Within GGA-PBEsol, Y2GdScS6 [C2/m] is found to have a mean Gd-site bond distance (CN = 6) of 2.704 Å.